| Formula | Symmetry | System | Method | Remark | Classical barrier to electron trapping by the defect in charge state +2, from configuration-coordinate curves [eV] | Electron capture barrier from Marcus theory (initial charge state +2) [eV] | Marcus-theory energy barrier to hole capture, initial charge +1 [eV] |
|---|---|---|---|---|---|---|---|
| 3C-silicon carbide | No. 216 | C vacancy, net spin 0 μB at charge +2 and 1 μB at charge +1 | HSE06 | from an extrapolated curve; such barriers missed their lab check, and real ones can be far lower | 0.00 | 0.00 | 0.63 |